Simulation summary

HSE06 (partly with r2SCAN force constants) + T-matrix and Boltzmann transport run on ZnInGaO4 (space group R3m), Si on Ga's site, ordered model, charge +1, no free-carrier scattering, averaged over directions (remark: the same calculation in r2SCAN missed its lab check on dopants that give free carriers; the defect's scattering is probably a little low; the real, disordered material conducts heat much less well) finished: phonon thermal conductivity at 300 K and a defect density of 1 × 10¹⁷ cm⁻³ = 25.4 W m⁻¹ K⁻¹, lattice component of the thermal conductivity at 300 K with 1 × 10¹⁸ defects per cm³ = 25.4 W m⁻¹ K⁻¹, phonon contribution to the thermal conductivity at 300 K with 1 × 10¹⁹ defects per cm³ = 25.2 W m⁻¹ K⁻¹, 300 K lattice thermal conductivity at a defect density of 1E20 cm-3 = 24.0 W m⁻¹ K⁻¹, lattice thermal conductivity at 300 K for a defect concentration of 1 × 10²¹ cm⁻³ = 18.4 W m⁻¹ K⁻¹
LAK + Landauer transport run on interstitial B at the Σ7 (321)[-111] symmetric tilt grain boundary in CsCl-type NiAl, 3.26 solute atoms per nm² (remark: the same calculation in r2SCAN missed its lab check on pure metals' clean boundaries; may not be converged) finished: additional specific resistance due to the solute = -0.095 fΩ m², specific resistance = 0.695 fΩ m², mean electron reflectivity = 42.1 %, Landauer conductance per unit area = 0.6054 ×10¹⁵ S/m²
DFT (LDA) run on perovskite cell of 8 SrTiO₃ units with co-substitution of 1 Ti by Mg and 2 Sr by La, lowest arrangement found, stress-free, space group P1 (remark: not checked against measurements) finished: calculated band gap Eg = 2.10 eV
harmonic transition-state theory on optB88-vdW//rev-vdW-DF2 run on conversion of cyclo[C(CH₂CH₃)(SiCl₂)CHCHCHCH](ads) to EtCp(ads) and SiCl₂(ads) on δ-Ni₂Si(100) terminated by nickel (cell setting b < a < c) (remark: the same calculation in rev-vdW-DF2 missed its lab check on barriers) finished: lg(k_fwd/s⁻¹) at 200 °C = 1.7, lg(k_fwd/s⁻¹) at 300 °C = 4.0, lg(k_fwd/s⁻¹) at 400 °C = 5.6, 300 °C reverse rate constant per site at unit coverages, log10(k/s⁻¹) = 2.1